First-principles data

Task: estimate the r2SCAN result for monoclinic Zr2Fe2Ge2C [C2/m, monoclinic].
Answer: elastic modulus c11 291 GPa, elastic modulus c12 113 GPa, elastic modulus c13 68.2 GPa, elastic modulus c22 250 GPa, elastic modulus c23 133 GPa and elastic modulus c33 236 GPa

Q: What does r2SCAN give for orthorhombic CaSc2Se4 [Cmcm, orthorhombic]?
A: The elastic modulus c44 is 26.9 GPa, the elastic modulus c55 is 30.1 GPa and the elastic modulus c66 is 47.8 GPa.

Task: estimate the r2SCAN+rVV10 result for SbBO3 [P-1].
Answer: elastic modulus c44 16.5 GPa, elastic modulus c55 12.3 GPa, elastic modulus c66 44.3 GPa, elastic modulus c14 4.0 GPa, elastic modulus c15 -0.5 GPa and elastic modulus c16 -6.6 GPa

Task: estimate the r2SCAN result for VFe4Ir [C2/m].
Answer: elastic modulus c46 2.6 GPa

Q: What does r2SCAN give for tetragonal Al2S3 (aluminum sulfide) [I4_1/amd, tetragonal]?
A: The elastic modulus c11 is 154 GPa, the elastic modulus c12 is 22.6 GPa, the elastic modulus c13 is 59.2 GPa, the elastic modulus c33 is 116 GPa, the elastic modulus c44 is 63.1 GPa and the elastic modulus c66 is 24.4 GPa.

Task: estimate the r2SCAN result for HoMn2Ge2 [I4/mmm].
Answer: elastic modulus c11 154 GPa, elastic modulus c12 52.3 GPa, elastic modulus c13 51.7 GPa, elastic modulus c33 160 GPa, elastic modulus c44 48.9 GPa and elastic modulus c66 49.8 GPa

Task: estimate the r2SCAN result for Sc4Rh12P [Im-3m].
Answer: elastic modulus c11 286 GPa, elastic modulus c12 163 GPa and elastic modulus c44 79.0 GPa

Task: estimate the r2SCAN result for monoclinic YMg11Cu [C2/m, monoclinic].
Answer: elastic modulus c11 90.2 GPa, elastic modulus c12 20.0 GPa, elastic modulus c13 21.6 GPa, elastic modulus c22 84.2 GPa, elastic modulus c23 31.8 GPa and elastic modulus c33 83.1 GPa

Task: estimate the r2SCAN result for rhombohedral YNi4ZnSn2 [R-3m, rhombohedral].
Answer: elastic modulus c11 204 GPa, elastic modulus c12 123 GPa, elastic modulus c13 80.1 GPa, elastic modulus c33 132 GPa, elastic modulus c44 44.8 GPa and elastic modulus c14 -10.2 GPa

Task: estimate the r2SCAN result for BaPd2AuP [P4/nmm] (remark: elastically unstable).
Answer: elastic modulus c11 86.5 GPa, elastic modulus c12 90.6 GPa, elastic modulus c13 93.0 GPa, elastic modulus c33 130 GPa, elastic modulus c44 41.2 GPa and elastic modulus c66 36.1 GPa

Task: estimate the r2SCAN result for tetragonal Ca5Pd2Ga [I4/mcm, tetragonal].
Answer: elastic modulus c11 58.4 GPa, elastic modulus c12 33.2 GPa, elastic modulus c13 27.7 GPa, elastic modulus c33 55.4 GPa, elastic modulus c44 23.9 GPa and elastic modulus c66 28.4 GPa

Q: What does r2SCAN give for Ca4Au5Si3 [Cm]?
A: The elastic modulus c44 is 40.2 GPa, the elastic modulus c55 is 40.9 GPa, the elastic modulus c66 is 39.6 GPa, the elastic modulus c15 is -7.0 GPa, the elastic modulus c25 is -18.5 GPa and the elastic modulus c35 is -4.2 GPa.

Task: estimate the r2SCAN+U result for La2CoO5 [P1].
Answer: elastic modulus c11 127 GPa, elastic modulus c12 71.5 GPa, elastic modulus c13 67.2 GPa, elastic modulus c22 145 GPa, elastic modulus c23 60.3 GPa and elastic modulus c33 162 GPa

Task: estimate the r2SCAN result for Sr3Au2Sn4 [C2/m].
Answer: elastic modulus c46 -3.9 GPa

Q: What does r2SCAN give for monoclinic Mg2Pd2Pt3 [C2/m, monoclinic]?
A: The elastic modulus c11 is 247 GPa, the elastic modulus c12 is 131 GPa, the elastic modulus c13 is 110 GPa, the elastic modulus c22 is 219 GPa, the elastic modulus c23 is 136 GPa and the elastic modulus c33 is 258 GPa.

Q: What does r2SCAN give for VPd4Au [Pmmm]?
A: The elastic modulus c11 is 272 GPa, the elastic modulus c12 is 145 GPa, the elastic modulus c13 is 108 GPa, the elastic modulus c22 is 238 GPa, the elastic modulus c23 is 158 GPa and the elastic modulus c33 is 273 GPa.